First-principles data

With MACE-MPA-0+D3(BJ) (machine-learned potential), we obtain for SrCa2Cd3O6 (space group C2/m) a ΔHf of -2.20 eV atom⁻¹.
With DFT-r2SCAN, we obtain for Ba3Be2As4 (space group C2/m) a lowest zone-center optical phonon frequency (negative if imaginary) of 61.26 1/cm.